Computed values

Within r2SCAN meta-GGA, P trapped at a vacancy of Ti in TiSi2 (space group Fddd) (remark: not checked against measurements; the lowest interstitial has a host atom off its site, which may take a high barrier to reach; in the undisturbed crystal it would dissolve less, bind to vacancies more strongly and perhaps move faster) is found to have a log10 of the vacancies per host atom needed to trap half of the P (100 °C) of -26.2, a log10 of the vacancies per host atom needed to trap half of the P (400 °C) of -14.6 and a log10 of the vacancies per host atom needed to trap half of the P (800 °C) of -9.2.